Calculated properties

formula; case; theory; remark; change in electron Schottky barrier height on polarization reversal (P away from minus toward the electrode) [eV]
W/o-Hf₀.₅Zr₀.₅O₂/W stack in short circuit ((001)-oriented Pca2_1 film, (110)-oriented metal); 8 cation planes thick, ordered alloy, bcc W strained to fit the film, abrupt single-domain model, polarization counted from cubic fluorite, with W in place of all the outermost cations and 1 O added for each outermost cation at its top interface, at the bottom electrode; LDA on r2SCAN+rVV10 geometries; "the same calculation in r2SCAN+rVV10 missed its lab check; includes any change in the interface's bonding"; -0.39
a shorted capacitor of polar (Pca21) Hf0.5Zr0.5O2 (001) between Mo(110) electrodes; 8 cation planes thick, ordered alloy, bcc Mo strained to fit the film, abrupt single-domain model, polarization counted from cubic fluorite, with Nb in place of all the outermost cations and 1/2 O added for each outermost cation at its top interface, at the top electrode; PBEsol with a finer k-mesh on r2SCAN+rVV10 geometries; "the same calculation in r2SCAN+rVV10 missed its lab check; includes any change in the interface's bonding"; 0.40